Simulation summary

| Crystal | Case | Method | Remark | E_B(Pt 4f7/2) (E_F = 0, calibrated to one experimental line) [eV] | Pt 4f7/2 relative binding energy (substrate line set to zero) [eV] |
|---|---|---|---|---|---|
| uncovered (111) face of platinum | surface Pt atom (bonded to 9 Pt, and to C of the adsorbate; 0.1 Å above the adsorbate-free surface's top heavy atom; one of 3 alike) beside the adsorbed product of the step CCTBA → CO* + C11H10Co2O5* (CCTBA dissociates at its Co-C bond), coverage 0.94 per nm² | RPBE ΔSCF on r²SCAN+rVV10 geometries | its lab check passed, but had no case like this; the program warned about the relaxation's electronic state; the product may have lower forms | 71.18 | 0.12 |